DFT results

With PBEsol, we obtain for neutral H(i) in trigonal AsBaO6Sb (P312, #149) (27-atom cell, from the pure elements) a defect formation energy of 0.9 eV. Calculations on neutral V(Pt) (site 3 of 4) in tetragonal Cu2Pt9Ti (P4/mmm, #123) (48-atom cell, from the pure elements) with r2SCAN+SOC (remark: doubtful: it includes the strain energy of another functional's geometry) yield a defect formation energy of 1.5 eV. With SevenNet-0 (machine-learned potential), we obtain for neutral V(Cl) in rhombohedral Cl6K3Sc (R-3, #148) (30-atom cell, from the pure elements) a defect formation energy of 2.4 eV. Calculations on a neutral Al-on-Pd antisite (next to 4 Pd and 8 Pt) in Pt4Pd3Al (I4/mmm) (32-atom cell, from the pure elements) with r2SCAN+D3(BJ)+SOC (remark: doubtful: it includes the strain energy of another functional's geometry) yield a defect formation energy of -2.3 eV. With r²SCAN, we obtain for neutral V(Y) in tetragonal SbSn3Y2 (I41/amd, #141) (24-atom cell, from the pure elements) a defect formation energy of 3.7 eV. With HSE06, we obtain for neutral V(Ni) in monoclinic B2NiRh3 (C2/m, #12) (36-atom cell, from the pure elements) (remark: doubtful: it includes the strain energy of another functional's geometry) a defect formation energy of 0.8 eV. With PET-OMat-S+D3(BJ) (machine-learned potential), we obtain for neutral H(i) in rhombohedral Br2HY (R3m, #160) (28-atom cell, from the pure elements) a defect formation energy of 1.5 eV. Calculations on neutral V(Se) in monoclinic AuS2Sc4Se (P2/m, #10) (32-atom cell, from the pure elements) with r²SCAN yield a defect formation energy of 4.0 eV.